Calculated properties

Calculations on Ti6GeTe2 in P-62m with r2SCAN meta-GGA yield an ε2^inter(3 eV) of 11 and an ε2^inter(5 eV) of 10.
Calculations on ScRhZnGa in F-43m with r2SCAN meta-GGA yield an elastic constant C11 of 145 GPa, an elastic constant C12 of 135 GPa and an elastic constant C44 of 101 GPa.
Calculations on Tl2TeO2F4 in C2/m with r2SCAN+rVV10 yield an average QTAIM atomic volume of Tl of 26.4 Å^3, an average QTAIM atomic volume of Te of 8.5 Å^3, an average QTAIM atomic volume of O of 15.2 Å^3 and an average QTAIM atomic volume of F of 13.7 Å^3.
Calculations on CdNpO4 in Cmmm with r2SCAN meta-GGA yield a closest Np–O contact distance of 1.92 Å and a closest Cd–O contact distance of 2.25 Å.